Simulation summary

Task: estimate the DFT (r2SCAN) result for tetragonal Ta2CrRu5B2 [P4/mbm, #127].
Answer: bulk modulus K 285 GPa